r2SCAN+rVV10 gives the reaction Sc-O + HF → Sc-F + H-O of one molecule with one Sc-O bond in Sc₂O₃ with an amorphous structure (at one 2.45 Å bond picked as typical, with the attacked Sc bonded to 7 O, and the leaving O to 5 Sc at angles of 89°, 89°, 92° and 155° to the bond, in the product) (remark: a learned potential made the glass; other bonds change too; the molecule falls apart with no barrier; the attacked bond doesn't fully break) a QTAIM charge of the attacked Sc center of 2.06 e, a Bader charge of the leaving oxygen of -1.39 e, a q_Bader(F of the molecule) of -0.85 e and a Bader charge q(H) of the transferred atom of 0.62 e.
rev-vdW-DF2 predicts that atomic H adsorbed on Ir(211) precovered with 2.2 acac per nm² (1.82 nm² cell, acac: acetylacetonate) (remark: this method missed its lab check on clean surfaces) has a reaction energy of formation from gaseous H₂ of -0.47 eV.
r2SCAN gives an O atom (bonded to 2 In and 2 Zn; 2.26 Å from the defect) at interstitial H (charge -1; as a hydroxyl; nearest metals Zn at 2.5 Å, Zn at 2.7 Å, In at 2.8 Å, In at 2.8 Å and In at 2.9 Å) in amorphous In-Zn mixed oxide with a molar In-to-Zn ratio of 5:1 (remark: not checked against measurements; a learned potential made the glass; it may ionize in a larger cell; metals trap two of the electrons, and in HSE06 such forms are almost never as stable as charge +1; without the cell's charged background, about 0.2 eV higher per unit of positive charge; with the core hole its sign may differ) an initial-state O 1s core-level binding energy shift relative to the O average in the defect-free film of -0.06 eV and a change in the atom's initial-state O 1s binding energy on introducing the defect of -0.01 eV.
RPBE//rev-vdW-DF2 gives the reaction SiH3Cl* → SiH2Cl* + H* on Si-terminated Mo3Si(110) precovered with 17.0 O per nm² (1.35 nm² cell) (remark: the surface itself rearranges; the layer rearranges into a lower form than its reference; it may split as it lands; the layer has a lower arrangement that the search missed; counts from the reactant's rearranged layer; the top may be too high, as its layer is in a higher form than the reactant's; the search may have missed a lower arrangement of the layer; may include a further rebuilding of the surface; only an estimate, as no saddle converged; the reactant is unbound in this method, so this means little) an activation energy from the adsorbed reactant of 4.76 eV.
r2SCAN predicts that substitutional P on the C site at the C-core vacancy-type Frank partial in SiC (P6₃mc) (4H polytype, Burgers vector 1/4[0001], line along ⟨11-20⟩, fault plane (0001), lowest core structure found, one defect per 12.3 Å of line) has a nearest-neighbour distance of P in the bulk, charge state +1 of 2.15 angstrom and a Löwdin partial charge of P in the bulk for the +1 charge state of -0.11 e.
r2SCAN + T-matrix and Boltzmann transport predicts that an iridium-on-gallium substitution (Ir_Ga) in ZB GaAs (neutral) (remark: this method missed its lab check; rough, as its electronic state depends on the k-points; rough, as its distortion may be an artifact of one k-point) has a phononic thermal conductivity at 300 K with 1 × 10¹⁷ defects per cubic centimeter of 42.2 W m-1 K-1, a lattice thermal conductivity κL (300 K, 1e18 defects/cm³) of 39.5 W m-1 K-1, a phononic thermal conductivity at 300 K with 1 × 10¹⁹ defects per cubic centimetre of 30.3 W m-1 K-1, a phononic thermal conductivity at 300 K with 1 × 10²⁰ defects per cubic centimeter of 14.7 W m-1 K-1 and a phonon thermal conductivity at 300 K and a defect density of 1 × 10²¹ cm⁻³ of 3.99 W m-1 K-1.
r2SCAN molecular dynamics gives one impact of a neutral 50 eV Xe atom on fluorinated (1̄11) facet of m-HfO₂ carrying 18.3 F per nm² (incident along the normal, aimed at a point 0.1 Å from the highest Hf atom, on a line that passes 0.54 Å from F 1.8 Å above the top and 0.10 Å from Hf at the top, slab at 0 K, depths below the host's highest atom, negative above it) (remark: one trajectory, not a mean) an instantaneous separation r between the projectile and its nearest neighbour at 55.2 fs of 1.94 angstrom, an instantaneous separation r between the projectile and its nearest neighbour at 63.6 fs of 2.12 angstrom, an instantaneous separation r between the projectile and its nearest neighbour at 147.6 fs of 2.63 angstrom, an instantaneous separation r between the projectile and its nearest neighbour at 189.5 fs of 2.93 angstrom, an instantaneous separation r between the projectile and its nearest neighbour at 229.2 fs of 3.26 angstrom and an instantaneous separation r between the projectile and its nearest neighbour at 305.4 fs of 3.97 angstrom.
binary-encounter-Bethe (BEB) theory on G0W0 levels//ωB97X-D3(BJ) gives gaseous GeMe3(NHMe) (name: trimethyl(methylamino)germane) (remark: this method missed its lab check) a peak electron-impact total ionization cross section (TICS) of 19.3 Å².
HSE06 ΔSCF on r2SCAN+rVV10 geometries gives a surface F atom (bonded to Si, and to Ta of the adsorbate; level with the adsorbate-free surface's top heavy atom) beside intact adsorbed TaCl5 on β-Si₃N₄(0001) slab with 6.0 F and 6.0 NH per nm² on its surface (coverage 0.67 per nm²) (remark: its lab check passed, but had no case like this) a F 1s BE (vs. E_vac of the adsorbate-free surface, one-point calibration to experiment) of 692.44 eV.
optB86b-vdW on r2SCAN geometries gives tungsten diffusion by exchange with a vacancy in IrAl (Pm3̄m) (on Al's site, paired with a vacancy of Al) (remark: not checked against measurements; activation energies built on it missed their lab check) an Em (3D) of 3.48 eV and an E_saddle,max (solute hops) − E_min (solute–vacancy pair) of 3.48 eV.
r2SCAN molecular dynamics predicts that the recoil ejection of H from the surface of AlN(0001) with 0.75 ML OH and 0.25 ML H₂O on top Al sites (kick along the outward normal to the H atom, which has 1 H-O bond to the surface and is outermost, 1.00 nm² cell at 0 K, one trajectory after a recoil of 6.205 eV) has an outward normal displacement of H at t = 1.64 fs of 0.53 angstrom, an outward normal displacement of H at t = 3.81 fs of 1.03 angstrom, an outward normal displacement of H at t = 8.42 fs of 1.55 angstrom, an outward normal displacement of H at t = 15.3 fs of 2.06 angstrom, an outward normal displacement of H at t = 21.46 fs of 2.51 angstrom and an outward normal displacement of H at t = 28.45 fs of 3.01 angstrom.
r2SCAN-D4/SMD//B3LYP-D4 with no outer waters and a literature proton hydration energy predicts that the aqueous half-reaction [WO2F(OH)(H2O)2] + e⁻ ⇌ [WOF(OH)3]⁻ + H2O (remark: the same calculation in ωB97M-V/SMD missed its lab check; the method's mean absolute error on like measurements is 0.26 V) has a standard reduction potential on the SHE scale of -0.90 V.
HISS predicts that a gallium vacancy near the interface of an Al₂O₃ layer on the Ga-terminated GaAs(001) surface (0.8 Å into the GaAs from interface 1, the upper cation-terminated (001) face of GaAs against Al2O3, at a site bonded to 2 As + 2 O) (remark: one site in one model; includes a wider rearrangement of the stack; not converged with the cell's size; the same calculation in HSE06 missed its lab check) has a (+1/-1) charge transition level above the VBM of GaAs of 0.32 eV.
ωB97X-V predicts that the transition state for the oxidative addition reaction Ru(C₆H₆) + CH₄ → RuH(C₆H₆)(CH₃) in the gas phase (singlet path, step 1 of 2) (remark: spin-contaminated) has an unsigned imaginary frequency νi of 158 cm^-1, an overall charge on the first reactant's atoms by Hirshfeld (stockholder) partitioning of -0.03 e and an absolute net spin density on the first-reactant fragment of 0.00.
ωB97M-V with measured sublimation enthalpies and rev-vdW-DF2's formation energy of the solid gives the deposition of TiSi(s) from TiBr₄(g) and 3 SiH₃CH₃(g), releasing 2 SiBr₂(g), 3 H₂(g) and 3 CH₄(g) (remark: this method missed its lab check) a ΔrH(298 K) of 1.19 eV.
r2SCAN gives a Zn atom (neighbours O at 1.93, 1.93, 1.97 and 1.99 Å; nearest metal Ga at 3.15 Å) in amorphous In-Ga-Zn oxide (In:Ga:Zn = 4:1:1) (defect-free, quenched sample 7) (remark: not checked against measurements; a learned potential made the glass) an initial-state Zn 1s core-level binding energy shift relative to the Zn average in the defect-free film of -0.30 eV.
HSE06 gives N-vacancy defect near the interface between SiO₂ and GaN(11̄00) (1.7 Å into the GaN from interface 1, at a site bonded to 4 Ga) (remark: one site in one model; includes a wider rearrangement of the stack; this method missed its lab check) a defect effective U parameter centered on charge state -1 of 1.28 eV and a defect effective U parameter centered on charge state -2 of 0.24 eV.
r2SCAN gives an O atom (of a hydroxyl; neighbours Ga at 1.99 Å (which has 5 O), Zn at 2.25 Å (4 O), In at 2.28 Å (6 O); H at 1.003 Å; 1.0 Å from the defect) at interstitial H (charge +1; as a hydroxyl; nearest metals Zn at 2.3 Å, In at 2.4 Å, Ga at 2.6 Å, In at 2.6 Å and Ga at 2.8 Å) in non-crystalline In–Ga–Zn oxide with [In]:[Ga]:[Zn] = 1:2:1 (remark: such values missed their lab check; a learned potential made the glass) a ¹⁷O C_Q of -4.49 MHz and a quadrupolar asymmetry of 0.68.
HSE06 gives a nickel-on-zinc substitution (Ni_Zn) in MgZn₇Se₈ (F4̄3m) (an ordered alloy, on the 24g site with 4 Se neighbours at a mean 2.46 Å) a nearest-neighbour Ni–Se distance, charge state 0 of 2.42 angstrom, an off-center distance of the Ni dopant, charge state 0 of 0.09 angstrom, a nearest-neighbour Ni–Se distance, charge state -1 of 2.43 angstrom and an off-center distance of the Ni dopant, charge state -1 of 0.07 angstrom.
rev-vdW-DF2//r2SCAN+rVV10 gives the reaction Me* + H* → CH4 (ligand's removal by adsorbed hydrogen; following CH4 → Me* + H*) on bare Ta(110) (1.23 nm² cell) (remark: not checked against measurements) an energy barrier of 1.90 eV and an Eb,rev referenced to the adsorbed products of 0.67 eV.
PBE0-D3(BJ)/SMD//B3LYP-D4 with no outer waters gives the aqueous conversion of [Zr(C4H5NO4)(OH)2(H2O)2] (distorted pentagonal bipyramidal, singlet, ligand bound by 1 amine N and 2 carboxyl O) to [Zr(C4H5NO4)(OH)2(H2O)] (octahedral, singlet, ligand bound by 1 amine N and 2 carboxyl O) (balanced by liquid water; ligand, in any protonation state: L-aspartate) (remark: not checked against measurements) a standard Gibbs energy difference (products − reactants) at 25 °C of -6.8 kJ/mol.
r2SCAN+rVV10 gives an AbC CaB-derived PtSSe/ZrS₂ bilayer with the upper PtSSe layer translated by 5/6 of the long diagonal, Se-Pt-S from the bottom (sites lettered from the bottom, anions in capitals, strained to a common lattice, AbC AbC is at 1/3) (remark: not checked against measurements) a stacking energy relative to AbC AbC of 55.20 meV per unit cell, a spacing of the atomic planes bounding the van der Waals gap of 3.435 angstrom and a potential step (top vacuum minus bottom vacuum) of -612.5 mV.
r2SCAN on r2SCAN+rVV10 geometries predicts that intact adsorbed ClF3 on Si0.5Ge0.5(100), with OH on each dimer's Si and H on its Ge, on alternate sides of the row (coverage 0.82 per nm²) (remark: one random arrangement of the alloy; at best metastable, as a reacted form is lower) has a change in the vacuum energy level from the adsorbate-free to the adsorbate-covered surface of 1.28 eV.
rev-vdW-DF2 predicts that (CH3)2NNH2 adsorbed on Rh(111) precovered with 2.5 Me-amd per nm² (1.57 nm² cell, Me-amd: N,N'-dimethylacetamidinate) has a net Bader charge of the adsorbate of 0.20 e, a change in surface work function after adsorption of -0.32 eV and a top harmonic vibrational frequency of the adsorbed species of 3307 cm^-1.